DFT results

v2-sregTM gives the (110) surface of MgZr2Rh (P4mm) (4.6 Å film) a calculated band gap of 0.00 eV.